DFT results

When SrScIn in P4/nmm is calculated with r2SCAN, the states at the Fermi level per eV per atom of its element (Sr 4d) is 0.050, the states at the Fermi level per eV per atom of its element (Sc 3d) is 0.13, the states at the Fermi level per eV per atom of its element (In 5s) is 0.001 and the states at the Fermi level per eV per atom of its element (In 5p) is 0.17.
We ran r2SCAN on Ba3AgAu2 in Cmmm and found that its states at the Fermi level per eV per atom of its element (Ba 5d) is 1.14, its states at the Fermi level per eV per atom of its element (Ag 4d) is 0.036 and its states at the Fermi level per eV per atom of its element (Au 5d) is 0.057.
We ran r2SCAN on Co2Zn in I4/mmm and found that its states at the Fermi level per eV per atom of its element (Co 3d) is 0.99 and its states at the Fermi level per eV per atom of its element (Zn 3d) is 0.021.
We ran r2SCAN on Y2Cu3Sn6 in I4mm and found that its states at the Fermi level per eV per atom of its element (Y 4d) is 0.42, its states at the Fermi level per eV per atom of its element (Cu 3d) is 0.078, its states at the Fermi level per eV per atom of its element (Sn 5s) is 0.039 and its states at the Fermi level per eV per atom of its element (Sn 5p) is 0.27.
When TbNiBC in P4/nmm is calculated with r2SCAN, the states at the Fermi level per eV per atom of its element (Tb 5d) is 0.19, the states at the Fermi level per eV per atom of its element (Ni 3d) is 0.25, the states at the Fermi level per eV per atom of its element (B 2p) is 0.10 and the states at the Fermi level per eV per atom of its element (C 2p) is 0.078.
We ran r2SCAN on Rh2PtInB in P4/mmm and found that its states at the Fermi level per eV per atom of its element (Rh 4d) is 0.20, its states at the Fermi level per eV per atom of its element (Pt 5d) is 0.077, its states at the Fermi level per eV per atom of its element (In 5s) is 0.00, its states at the Fermi level per eV per atom of its element (In 5p) is 0.040 and its states at the Fermi level per eV per atom of its element (B 2p) is 0.013.
We ran r2SCAN on Yb2Co12P7 in P-6 and found that its states at the Fermi level per eV per atom of its element (Yb 5d) is 0.19, its states at the Fermi level per eV per atom of its element (Yb 4f) is 2.29, its states at the Fermi level per eV per atom of its element (Co 3d) is 0.30 and its states at the Fermi level per eV per atom of its element (P 3p) is 0.10.
When Mg3Pd12Al in P4/mmm is calculated with r2SCAN, the states at the Fermi level per eV per atom of its element (Pd 4d) is 0.97 and the states at the Fermi level per eV per atom of its element (Al 3p) is 0.17.
When MgZr2Rh2 in P4/mbm is calculated with r2SCAN, the states at the Fermi level per eV per atom of its element (Zr 4d) is 1.18 and the states at the Fermi level per eV per atom of its element (Rh 4d) is 0.40.
We ran r2SCAN+rVV10 on YMgSc4Se8 in R3m and found that its states at the Fermi level per eV per atom of its element (Y 4d) is 0.48, its states at the Fermi level per eV per atom of its element (Sc 3d) is 1.18 and its states at the Fermi level per eV per atom of its element (Se 4p) is 0.037.
When ScMgCu10 in Pmmm is calculated with r2SCAN, the states at the Fermi level per eV per atom of its element (Sc 3d) is 1.09 and the states at the Fermi level per eV per atom of its element (Cu 3d) is 0.11.
When LaPd4Ga6 in P-6m2 is calculated with r2SCAN, the states at the Fermi level per eV per atom of its element (La 5d) is 0.57, the states at the Fermi level per eV per atom of its element (La 4f) is 0.087, the states at the Fermi level per eV per atom of its element (Pd 4d) is 0.21, the states at the Fermi level per eV per atom of its element (Ga 4s) is 0.067 and the states at the Fermi level per eV per atom of its element (Ga 4p) is 0.28.
We ran r2SCAN on Sr2NiPt4Ge3 in P-4m2 and found that its states at the Fermi level per eV per atom of its element (Sr 4d) is 0.35, its states at the Fermi level per eV per atom of its element (Ni 3d) is 0.90, its states at the Fermi level per eV per atom of its element (Pt 5d) is 0.37, its states at the Fermi level per eV per atom of its element (Ge 4s) is 0.044 and its states at the Fermi level per eV per atom of its element (Ge 4p) is 0.49.
We ran r2SCAN on CaCoIn4 in Cmcm and found that its states at the Fermi level per eV per atom of its element (Ca 3d) is 0.30, its states at the Fermi level per eV per atom of its element (Co 3d) is 0.86, its states at the Fermi level per eV per atom of its element (In 5s) is 0.057 and its states at the Fermi level per eV per atom of its element (In 5p) is 0.29.
When PdCuAuIn in F-43m is calculated with r2SCAN, the states at the Fermi level per eV per atom of its element (Pd 4d) is 0.24, the states at the Fermi level per eV per atom of its element (Cu 3d) is 0.11, the states at the Fermi level per eV per atom of its element (Au 5d) is 0.084, the states at the Fermi level per eV per atom of its element (In 5s) is 0.090 and the states at the Fermi level per eV per atom of its element (In 5p) is 0.44.
When Sc4Mg3Co2 in P2/m is calculated with r2SCAN, the states at the Fermi level per eV per atom of its element (Sc 3d) is 0.97 and the states at the Fermi level per eV per atom of its element (Co 3d) is 0.30.
We ran r2SCAN on WNi9Si2 in P4/mmm and found that its states at the Fermi level per eV per atom of its element (W 5d) is 1.73, its states at the Fermi level per eV per atom of its element (Ni 3d) is 0.62 and its states at the Fermi level per eV per atom of its element (Si 3p) is 0.43.
When Sr2Pt4CuAl3 in P-4m2 is calculated with r2SCAN, the states at the Fermi level per eV per atom of its element (Sr 4d) is 0.33, the states at the Fermi level per eV per atom of its element (Pt 5d) is 0.26, the states at the Fermi level per eV per atom of its element (Cu 3d) is 0.12 and the states at the Fermi level per eV per atom of its element (Al 3p) is 0.45.
When La4RhZn3 in P4/mmm is calculated with r2SCAN, the states at the Fermi level per eV per atom of its element (La 5d) is 1.34, the states at the Fermi level per eV per atom of its element (La 4f) is 0.13, the states at the Fermi level per eV per atom of its element (Rh 4d) is 0.35 and the states at the Fermi level per eV per atom of its element (Zn 3d) is 0.022.
We ran r2SCAN on ScVFe2 in P4/mmm and found that its states at the Fermi level per eV per atom of its element (Sc 3d) is 0.46, its states at the Fermi level per eV per atom of its element (V 3d) is 0.49 and its states at the Fermi level per eV per atom of its element (Fe 3d) is 0.87.
We ran r2SCAN on YHfIn6 in P4/mmm and found that its states at the Fermi level per eV per atom of its element (Y 4d) is 0.38, its states at the Fermi level per eV per atom of its element (Hf 5d) is 0.57, its states at the Fermi level per eV per atom of its element (In 5s) is 0.075 and its states at the Fermi level per eV per atom of its element (In 5p) is 0.17.
We ran r2SCAN on PtAg3Au12 in P4/mmm and found that its states at the Fermi level per eV per atom of its element (Pt 5d) is 0.29, its states at the Fermi level per eV per atom of its element (Ag 4d) is 0.038 and its states at the Fermi level per eV per atom of its element (Au 5d) is 0.084.
We ran r2SCAN on W5Mo4Cr in P4/mmm and found that its states at the Fermi level per eV per atom of its element (W 5d) is 0.29, its states at the Fermi level per eV per atom of its element (Mo 4d) is 0.58 and its states at the Fermi level per eV per atom of its element (Cr 3d) is 0.84.
When LaIrGeN in P4/nmm is calculated with r2SCAN, the states at the Fermi level per eV per atom of its element (La 5d) is 0.32, the states at the Fermi level per eV per atom of its element (La 4f) is 0.066, the states at the Fermi level per eV per atom of its element (Ir 5d) is 0.32, the states at the Fermi level per eV per atom of its element (Ge 4s) is 0.040, the states at the Fermi level per eV per atom of its element (Ge 4p) is 0.15 and the states at the Fermi level per eV per atom of its element (N 2p) is 0.12.